Computed values

| Crystal | Case | Functional | Remark | log10 uptake rate on Ru(0001) minus log10 uptake rate on SiOCH at 150 °C |
|---|---|---|---|---|
| bare Ru(0001) versus methylated amorphous SiO2 (a model of SiOCH), with 2.8 Si-CH3 and 1.4 OH per nm² | initial uptake of tricarbonyl(2,3-dimethylbutadiene)ruthenium after the inhibitor acetylacetone (enol) (100 Pa; a full layer wherever it stays), precursor at 10 Pa | transition-state theory on optB88-vdW//r2SCAN+rVV10 (no better than guessing on published processes) | r2SCAN+rVV10 missed its lab check on sticking probabilities; first steps on ideal surfaces, not a film's selectivity; one patch of a glass that a learned potential made; the slab may have a lower form; this approach missed its lab check on selectivity; uptake on Ru(0001) may be too high; uptake on SiOCH may be too low | -6.8 |